DFT results

We ran hybrid DFT (HSE06) on TiTaRuCo in Pmmm and found that its mean density of states in a window of roughly ±0.4 eV centred on EF is 0.293 states/eV per atom, its spin polarisation of the electronic states near the Fermi level is 41.92 % and its maximum spin magnetic moment on a single atom is 1.848 μB.
We ran DFT-PBEsol on a neutral Zr interstitial in ZrPd5As in P4/mmm (28-atom cell) and found that its mean density of states in a window of roughly ±0.4 eV centred on EF is 0.521 states/eV per atom.
When a neutral Pd self-interstitial (Pd(i)) in La5Pd2Ga in Fmmm (32 atoms per supercell) is calculated with DFT-PBEsol, the mean density of states in a window of roughly ±0.4 eV centred on EF is 1.041 states/eV per atom.
When Sc3Cu7Zn2 in R-3m is calculated with r²SCAN+D3(BJ), the mean density of states in a window of roughly ±0.4 eV centred on EF is 0.619 states/eV per atom.
When a neutral Se-on-Pt antisite (site 1 of 3) in Pt5Se8Te2 in P-3m1 (45-atom cell) is calculated with vdW-DF3-opt2, the mean density of states in a window of roughly ±0.4 eV centred on EF is 0.307 states/eV per atom.
When La6As2P3Se in P-1 is calculated with optB88-vdW, the mean density of states in a window of roughly ±0.4 eV centred on EF is 0.216 states/eV per atom.
When Ta2WN3 in P3 is calculated with HSE03, the mean density of states in a window of roughly ±0.4 eV centred on EF is 0.325 states/eV per atom.
When Mo4Fe3 in Cmmm is calculated with DFT (r2SCAN) (remark: doubtful), the mean density of states in a window of roughly ±0.4 eV centred on EF is 0.921 states/eV per atom, the spin polarisation of the electronic states near the Fermi level is -2.23 % and the maximum spin magnetic moment on a single atom is 2.642 μB.
We ran rev-vdW-DF2 on Y4Po3Te in Pm-3m and found that its mean density of states in a window of roughly ±0.4 eV centred on EF is 0.616 states/eV per atom, its G_VRH is 15.62 GPa, its Hill-averaged Young's modulus is 43.04 GPa, its highest zone-center phonon frequency of the computed cell is 153.8 cm^-1 and its VRH Poisson's ratio is 0.378.
When GaSn15Si12Ge20 in P1 is calculated with SOGGA, the mean density of states in a window of roughly ±0.4 eV centred on EF is 0.117 states/eV per atom.
When MnIr3Al2 in P4/mmm is calculated with DFT (r2SCAN), the mean density of states in a window of roughly ±0.4 eV centred on EF is 0.300 states/eV per atom and the maximum spin magnetic moment on a single atom is 3.920 μB.
We ran DFT (r2SCAN) on a neutral Sb vacancy (V(Sb)) in Au5SiSb in P4/mmm (28 atoms per supercell) and found that its mean density of states in a window of roughly ±0.4 eV centred on EF is 0.299 states/eV per atom.